When C5H10N2O7P2 in P-1 (at 2 GPa) is calculated with HSE06+D3, the longest C bond length in the first coordination shell is 1.530 Å and the volumetric change is -6.298 %.

We ran HSE06+D3 on C8H12N4 in P-1 and found that its longest C bond length in the first coordination shell is 1.528 Å.

When C6H16B2Cl4N2 in P-1 (+1.5% biaxial strain in the (001) plane) is calculated with HSE06+D3, the longest C bond length in the first coordination shell is 1.091 Å.

When C16H11IO in P1 is calculated with r²SCAN+D3(BJ), the longest C bond length in the first coordination shell is 1.504 Å.

When C18H12P4 in P-1 (at 1 GPa) is calculated with HSE06+D3, the longest C bond length in the first coordination shell is 1.441 Å and the volumetric change is -9.792 %.

We ran HSE06 on C3Si in Pmma (+1.5% biaxial strain in the (001) plane) and found that its longest C bond length in the first coordination shell is 1.830 Å and its strain perpendicular to the (001) plane is -0.641 %.

We ran HSE06+D3 on CS2 in Cmce (+3% biaxial strain in the (010) plane) and found that its longest C bond length in the first coordination shell is 1.543 Å and its strain perpendicular to the (010) plane is -2.086 %.

When C23H11F5O2S2 in P-1 (at 1.5 GPa) is calculated with rVV10, the longest C bond length in the first coordination shell is 1.525 Å and the volumetric change is -7.380 %.

When C2H7N3O2 in P-1 (-2.4% biaxial strain in the (010) plane) is calculated with HSE06+D3, the longest C bond length in the first coordination shell is 1.095 Å and the strain perpendicular to the (010) plane is 2.336 %.

We ran HSE06+D3 on C16H2Br2F10N4 in P-1 (at 2 GPa) and found that its longest C bond length in the first coordination shell is 1.544 Å.

We ran r²SCAN+D3(BJ) on C12H16CdN2O8 in C2/m (at 4.5 GPa) and found that its longest C bond length in the first coordination shell is 1.481 Å and its volumetric change is -14.16 %.

We ran r²SCAN+D3(BJ) on C26H26S2 in P-1 (at 3 GPa) and found that its longest C bond length in the first coordination shell is 1.493 Å and its volumetric change is -14.59 %.

When CBr3F3Ge in C2/m (at 2 GPa) is calculated with HSE06+D3, the longest C bond length in the first coordination shell is 1.349 Å and the volumetric change is -17.89 %.

When C22H10Cl4N2 in P-1 (at 6 GPa) is calculated with HSE06+D3, the longest C bond length in the first coordination shell is 1.423 Å and the volumetric change is -22.73 %.

When C3H6N8 in P-1 (at 1 GPa) is calculated with r²SCAN+D3(BJ), the longest C bond length in the first coordination shell is 1.386 Å and the volumetric change is -4.120 %.

When C4H4Cl2HgN2O in P2_1/c (at 6 GPa) is calculated with HSE06+D3, the longest C bond length in the first coordination shell is 1.357 Å and the volumetric change is -20.75 %.

We ran PBEsol on TbPtC2 in Amm2 (+2% uniaxial strain along [100]) and found that its longest C bond length in the first coordination shell is 1.371 Å and its avg. transverse strain εT is -0.197 %.

We ran r²SCAN+D3(BJ) on C6H4S4 in P-1 (at 4 GPa) and found that its longest C bond length in the first coordination shell is 1.349 Å and its volumetric change is -16.55 %.

When C2MgN2Se2 in P2_1/c (at 4.5 GPa) is calculated with HSE06+D3, the longest C bond length in the first coordination shell is 1.162 Å and the volumetric change is -20.48 %.

When C13H10N4O5 in C2 (-3% biaxial strain in the (010) plane) is calculated with HSE06+D3, the longest C bond length in the first coordination shell is 1.451 Å and the strain perpendicular to the (010) plane is 2.747 %.

When C7H9NO2S in P1 (+0.75% biaxial strain in the (100) plane) is calculated with r²SCAN+D3(BJ), the longest C bond length in the first coordination shell is 1.497 Å and the strain perpendicular to the (100) plane is -0.705 %.

We ran r²SCAN+D3(BJ) on C14H18Br2N2Pd in P-1 and found that its longest C bond length in the first coordination shell is 1.490 Å.

We ran PBEsol on Y2FeC2 in C2/m (-3% biaxial strain in the (001) plane) and found that its longest C bond length in the first coordination shell is 1.888 Å and its strain perpendicular to the (001) plane is 2.048 %.

We ran r²SCAN+D3(BJ) on C4H10F4GeS2 in P21/c (at 6 GPa) and found that its longest C bond length in the first coordination shell is 1.087 Å and its volumetric change is -16.59 %.

When C10H8Br2F2Sb2Pt in P-1 is calculated with HSE06+D3, the longest C bond length in the first coordination shell is 1.398 Å.

When Si3GeC4 in Amm2 (at 3 GPa) is calculated with HSE06, the longest C bond length in the first coordination shell is 1.981 Å and the volumetric change is -1.381 %.

When C4OS5 in Pc (at 8 GPa) is calculated with HSE06+D3, the longest C bond length in the first coordination shell is 1.713 Å and the volumetric change is -28.87 %.

When Ge3Si2C in Cm (+1% biaxial strain in the (001) plane) is calculated with r²SCAN, the longest C bond length in the first coordination shell is 2.073 Å and the strain perpendicular to the (001) plane is -0.549 %.

When Ti2TaMoC3 in P-1 (-0.5% biaxial strain in the (010) plane) is calculated with r²SCAN, the longest C bond length in the first coordination shell is 2.234 Å and the strain perpendicular to the (010) plane is 0.336 %.

We ran r²SCAN+D3(BJ) on C18H10Cl2O2S2 in P-1 (at 4.5 GPa) and found that its longest C bond length in the first coordination shell is 1.481 Å and its volumetric change is -16.03 %.

We ran r²SCAN+D3(BJ) on coronene (C24H12) (at 3 GPa) and found that its longest C bond length in the first coordination shell is 1.416 Å and its volumetric change is -13.03 %.

We ran r²SCAN+D3(BJ) on C4H4N8O2 in P2_1/c (at 1.5 GPa) and found that its longest C bond length in the first coordination shell is 1.414 Å and its volumetric change is -6.759 %.